First-principles data

[r2SCAN+rVV10] clean W(110) surface, inhibitor layer of butanethiol (bound by BuSH → C4H9S* + ½ H2), in-plane cell area 1.48 nm² (remark: this method missed its lab check on layers' densities and losses): mean reaction energy of the molecules added between 0 and 0.7 per nm² = -2.81 eV
[rev-vdW-DF2//r2SCAN+rVV10] bare TaN(100) (cubic, distorted), inhibitor layer of butylphosphonic acid (bound by BuPO3H2 → PC4H10O3* + ½ H2), in-plane cell area 1.54 nm² (remark: r2SCAN+rVV10 missed its lab check on layers' densities and losses; its electronic state is in doubt; r2SCAN+rVV10's magnetism here may be an artefact): mean reaction energy of the molecules added between 0 and 0.6 per nm² = -3.64 eV
[rev-vdW-DF2//r2SCAN+rVV10] amorphous SiO2 with a methylated surface, used as a model of SiOCH, having 2.8 Si-CH3 and 1.4 OH per square nanometer, inhibitor layer of phenylphosphonic acid (bound by PhPO3H2 + OH* → PC6H6O3* + H2O), in-plane cell area 1.45 nm² (remark: r2SCAN+rVV10 missed its lab check on layers' densities and losses; another form might fill its gaps; one patch of a glass that a learned potential made; the slab may have a lower form): mean reaction energy of the molecules added between 0 and 0.7 per nm² = -0.44 eV
[ωB97M-V//r2SCAN+rVV10] amorphous HfO2 with 6.7 OH per nm², inhibitor layer of CF3C2H4SH (bound by CF3C2H4SH + OH* → C3H4SF3* + H2O), 1.19 nm² cell (remark: r2SCAN+rVV10 missed its lab check on layers' densities and losses; one patch of a glass that a learned potential made): mean reaction energy of the molecules added between 0 and 0.8 per nm² = -0.25 eV